amorphous InGaO_x (In/Ga = 1/5), O atom (neighbours Ga at 1.98 Å (which has 4 O), Ga at 2.09 Å (4 O), In at 2.14 Å (6 O), In at 2.28 Å (5 O); 2.52 Å from the defect) at an O vacancy holding two H (charge 0; as two H on metals; the missing O was bonded to 1 In and 3 Ga; nearest metals Ga at 2.1 Å, Ga at 2.1 Å, In at 2.3 Å, Ga at 2.8 Å and In at 3.5 Å) / HSE06 on r2SCAN geometries (remark: such values missed their lab check; a learned potential made the glass) / quadrupole coupling C_Q of ¹⁷O -2.28 MHz / field-gradient asymmetry η 0.70
low-density amorphous InGaZnO4 (4.75 g/cm³), O atom (bonded to 3 In; to 4 In without the defect; 3.54 Å from the defect) at interstitial H (charge -1; as a hydroxyl; nearest metals Zn at 2.5 Å, In at 2.7 Å, In at 2.7 Å, Ga at 2.9 Å and Ga at 3.6 Å) / HSE06 on r2SCAN geometries (remark: such values missed their lab check; a learned potential made the glass; it may ionize in a larger cell; metals trap two of the electrons, and in HSE06 such forms are almost never as stable as charge +1) / quadrupole coupling C_Q of ¹⁷O 4.20 MHz
amorphous indium gallium zinc oxide with an atomic ratio of In:Ga:Zn = 2:3:1, O atom (bonded to 1 In and 2 Ga; 2.86 Å from the defect) at interstitial H (charge -1; as a hydroxyl; nearest metals Ga at 2.5 Å, Ga at 2.6 Å, Ga at 2.6 Å, In at 2.9 Å and In at 2.9 Å) / LAK on r2SCAN geometries (remark: such values missed their lab check; a learned potential made the glass; it may ionize in a larger cell; metals trap two of the electrons, and in HSE06 such forms are almost never as stable as charge +1) / quadrupole coupling C_Q of ¹⁷O 4.20 MHz
amorphous In-Ga oxide (In:Ga = 1:1), O atom (bonded to 1 In and 2 Ga; 2.62 Å from the defect) at interstitial H (charge -1; as H on metal; nearest metals Ga at 1.7 Å, In at 2.0 Å, Ga at 3.3 Å, In at 3.3 Å and In at 3.4 Å) / r2SCAN (remark: such values missed their lab check; a learned potential made the glass; usually not the lowest form at this charge) / quadrupole coupling C_Q of ¹⁷O 6.43 MHz / field-gradient asymmetry η 0.19
amorphous In-Zn oxide (In:Zn = 1:5), O atom (bonded to 4 Zn; 3.94 Å from the defect) at an O vacancy (charge +2; the missing O was bonded to 4 Zn; nearest metals Zn at 1.7 Å, Zn at 2.1 Å, Zn at 2.9 Å, Zn at 2.9 Å and Zn at 3.0 Å) / r2SCAN (remark: such values missed their lab check; a learned potential made the glass) / quadrupole coupling C_Q of ¹⁷O -2.01 MHz / field-gradient asymmetry η 0.82
amorphous In-Ga oxide (In:Ga = 3:1), O atom (bonded to 2 In and 1 Ga; 1.57 Å from the defect) at an O vacancy (charge +2; the missing O was bonded to 1 In and 2 Ga; nearest metals Ga at 2.1 Å, In at 2.3 Å, Ga at 2.8 Å, In at 3.4 Å and Ga at 3.4 Å) / LAK on r2SCAN geometries (remark: such values missed their lab check; a learned potential made the glass; includes a lasting rearrangement of the glass) / quadrupole coupling C_Q of ¹⁷O 4.89 MHz
amorphous InZnO_x (In/Zn = 1/1), O atom (bonded to 2 In and 1 Zn; 3.55 Å from the defect) at an O vacancy holding one H (charge +1; as H on metal; the missing O was bonded to 3 In and 1 Zn; nearest metals Zn at 2.0 Å, In at 2.2 Å, In at 2.2 Å, In at 2.7 Å and Zn at 3.3 Å) / LAK on r2SCAN geometries (remark: such values missed their lab check; a learned potential made the glass; the sign means little, as η is near 1) / quadrupole coupling C_Q of ¹⁷O -3.39 MHz
amorphous indium gallium zinc oxide with an atomic ratio of In:Ga:Zn = 3:1:2, O atom (bonded to 1 In, 2 Ga and 1 Zn; 3.15 Å from the defect) at an O vacancy (charge 0; the missing O was bonded to 2 In and 1 Ga; nearest metals In at 1.7 Å, In at 2.3 Å, Ga at 2.4 Å, Ga at 3.1 Å and Zn at 3.5 Å) / r2SCAN (remark: such values missed their lab check; a learned potential made the glass; it may ionize in a larger cell) / quadrupole coupling C_Q of ¹⁷O -2.50 MHz / field-gradient asymmetry η 0.58
amorphous In-Ga-Zn oxide (In:Ga:Zn = 4:2:3), O atom (bonded to 3 In and 1 Zn; 2.64 Å from the defect) at an O vacancy holding one H (charge -1; as H on metal; the missing O was bonded to 3 In; nearest metals In at 1.7 Å, In at 2.1 Å, In at 2.3 Å, Ga at 3.0 Å and Zn at 3.1 Å) / HSE06 on r2SCAN geometries (remark: such values missed their lab check; a learned potential made the glass; it may ionize in a larger cell; metals trap two of the electrons, and in HSE06 such forms are almost never as stable as charge +1) / quadrupole coupling C_Q of ¹⁷O -2.16 MHz
amorphous indium gallium zinc oxide with an atomic ratio of In:Ga:Zn = 2:2:1, O atom (bonded to 2 In and 1 Ga; 1.80 Å from the defect) at interstitial H (charge +1; as a hydroxyl; nearest metals Zn at 2.5 Å, Zn at 2.6 Å, Ga at 2.7 Å, In at 2.7 Å and In at 2.9 Å) / r2SCAN (remark: such values missed their lab check; a learned potential made the glass) / quadrupole coupling C_Q of ¹⁷O -3.92 MHz / field-gradient asymmetry η 0.83
am-In2O3, O atom (bonded to 4 In at 2.12 to 2.26 Å), defect-free, melt-quenched sample 1 / LAK on r2SCAN geometries (remark: such values missed their lab check; a learned potential made the glass) / quadrupole coupling C_Q of ¹⁷O 3.74 MHz
amorphous indium gallium zinc oxide with an atomic ratio of In:Ga:Zn = 1:3:6, O atom (bonded to 1 Ga and 3 Zn at 1.87 to 2.25 Å), defect-free, melt-quenched sample 3 / r2SCAN with semicore states (remark: such values missed their lab check; a learned potential made the glass) / quadrupole coupling C_Q of ¹⁷O -4.39 MHz